formula & functional & result \\
\hline
AlH$_{3}$F on Rh(111) & rev-vdW-DF2 & shortest Al–Rh bond length between adsorbate and surface 2.45 Å; shortest H–Rh bond length between adsorbate and surface 1.61 Å; adsorbate Al–F bond length 1.66 Å; longest aluminum-hydrogen bond length in the adsorbate 2.01 Å \\
AlH$_{3}$Cl adsorbate on the Al/Rh-terminated RhAl(110) facet & rev-vdW-DF2 & shortest Al–Rh bond length between adsorbate and surface 2.56 Å; shortest bond from adsorbate Al to surface Al 2.88 Å; shortest Cl–Al bond length between adsorbate and surface 2.50 Å; shortest H–Rh bond length between adsorbate and surface 1.65 Å; adsorbate Al–Cl bond length 2.28 Å; longest aluminum-hydrogen bond length in the adsorbate 1.98 Å \\